First-principles data

Crystal; Space group; Functional; Result
Al2P4S13; P-1, no. 2; r2SCAN+rVV10; "mean Bader basin volume (Al) 4.7 Å³; mean Bader basin volume (P) 10.1 Å³; mean Bader basin volume (S) 29.5 Å³"
AgTe2Se4; P-1, no. 2; r2SCAN+rVV10; "field gradient Vzz (Ag) -6.20 ×10²¹ V/m²; field gradient's asymmetry (Ag) 0.29"
EuRuTeO6; P-31c, no. 163; r²SCAN; "resistivity times mean free path along worst axis 109 ×10⁻¹⁶ Ω m²; spin polarisation of current 100 %"
calomel (mercury(I) chloride); -; r2SCAN+rVV10; mean electron mass 0.61 m_e
BaCa2Zn4; Immm, no. 71; r²SCAN; "plasma frequency 4.20 eV; rms Fermi velocity 5.09 ×10⁵ m/s; resistivity times mean free path 15.5 ×10⁻¹⁶ Ω m²; lowest plasma frequency 3.58 eV; highest plasma frequency 4.75 eV; resistivity times mean free path along best axis 12.4 ×10⁻¹⁶ Ω m²"
MgPd2P; Pnma, no. 62; r²SCAN; "colour CIELAB (L*) 74; colour CIELAB (a*) 0.00; colour CIELAB (b*) 3; colour CIELAB (C*) 3"
YPd3; I4/mmm, no. 139; r²SCAN; states at the Fermi level 0.43 per eV per atom
Ba2CrHO3; Immm, no. 71; HSE; calculated least direct gap 2.51 eV
La3Ag; Imm2, no. 44; r²SCAN; "mean Bader charge (La) 0.47 e; mean Bader charge (Ag) -1.42 e"
C30H22Co2N4O10; P-1; r2SCAN+rVV10; "mean Bader charge (N) -1.33 e; mean Bader charge (H) 0.20 e; mean Bader charge (Co) 1.40 e; mean Bader charge (C) 0.36 e; mean Bader charge (O) -1.27 e"
La5Ni5Zn2; C2/m, no. 12; r²SCAN; "interband ε2 (3 eV) 15; interband ε2 (5 eV) 5.5"
Y3Zn3Al; C2/m, no. 12; r²SCAN; "mean Bader basin volume (Y) 18.4 Å³; mean Bader basin volume (Zn) 27.3 Å³; mean Bader basin volume (Al) 19.1 Å³"